Calculations on a Nb_Sn center (site 2 of 2) in SnSiGe2 (space group Pmc21, No. 26) (1 of 8 replaced) with PBEsol (remark: doubtful) yield a ΔE_sub of 2.19 eV.